With ωB97X-D3(BJ), we obtain for gaseous Ge(OMe)4⁺ (doublet, cation of: tetramethoxygermane) a smallest germanium–oxygen internuclear separation (central atom to ligand) of 1.710 Å, a center-to-ligand d_max(Ge–O) of 1.982 Å, a smallest O–Ge–O bond angle of 97 deg and a ∠(O–Ge–O)_max of 118 deg.
Calculations on gaseous Ge(OH)4⁻ (doublet, anion of: tetrahydroxygermane) with ωB97X-D3(BJ) yield a smallest germanium–oxygen internuclear separation (central atom to ligand) of 1.837 Å, a center-to-ligand d_max(Ge–O) of 1.919 Å, a smallest O–Ge–O bond angle of 91 deg and a ∠(O–Ge–O)_max of 175 deg.
With ωB97X-D3(BJ), we obtain for gaseous Ge(OH)(OtBu)⁺ (doublet, cation of: (tert-butoxo)(hydroxo)germanium) a smallest germanium–oxygen internuclear separation (central atom to ligand) of 1.716 Å, a center-to-ligand d_max(Ge–O) of 1.724 Å and an angle O-Ge-O of 109 deg.
Calculations on gaseous Ge(hfac)2 (hfac: hexafluoroacetylacetonato) with PBE0-D3(BJ) yield a shortest Ge-O bond length (center to ligand) of 1.962 Å, a longest germanium-oxygen distance from centre to ligand of 2.202 Å, an intrinsic atomic orbital partial charge on the central germanium of 0.90 e and an atoms-in-molecules (AIM) charge of the central Ge atom of 1.44 e.
With ωB97X-D3(BJ), we obtain for gaseous Ge(OEt)4⁻ (doublet, anion of: tetraethoxygermane) (remark: the ion is at best metastable) a smallest germanium–oxygen internuclear separation (central atom to ligand) of 1.831 Å, a center-to-ligand d_max(Ge–O) of 1.920 Å, a smallest O–Ge–O bond angle of 91 deg and a ∠(O–Ge–O)_max of 170 deg.
Calculations on gaseous Ge(OH)(hfac) (name: (hexafluoroacetylacetonato)(hydroxo)germanium) with ωB97X-D3(BJ) yield a smallest germanium–oxygen internuclear separation (central atom to ligand) of 1.799 Å, a center-to-ligand d_max(Ge–O) of 2.007 Å, a smallest O–Ge–O bond angle of 86 deg and a ∠(O–Ge–O)_max of 90 deg.